{"formula": "cubic perovskite CaTiO₃", "xc": "GW (G0W0@PBE)", "calculated band gap [eV]": 3.4, "measured": "CaTiO3 (Pnma): band gap = 3.62 eV"}